DFT results

compound  symmetry  case  method  result
rhombohedral Y5CSe4  R-3m  -  rev-vdW-DF2  mass per unit volume 5.81 g cm⁻³; ΔE vs. competing phases 50 meV atom⁻¹; D(EF) 0.36 per eV per atom
Tm3Sc2Al3O12  Ia-3d  temperature: 300, grain: 20, mass of: Tm, mass: 87.6  Boltzmann equation in r²SCAN, with Tm's mass set to 87.6  mean phonon thermal conductivity κph for 20 nm grains at room temperature from the Boltzmann transport equation with r2SCAN force constants and an altered mass for one atomic species 2.35 W/m·K